Calculated properties

methylated amorphous SiO2 with 2.8 Si-CH3/nm² and 1.4 OH/nm² (model of SiOCH), bis(cyclopentadienyl)ruthenium adsorbed, A = 1.45 nm², P = 10 Pa by transition-state theory on optB88-vdW//r2SCAN+rVV10 (remark: not checked against measurements; one patch of a glass that a learned potential made; the slab may have a lower form) → log10 of the equilibrium fractional coverage by the intact molecule, ignoring reactions (250 °C) -4.9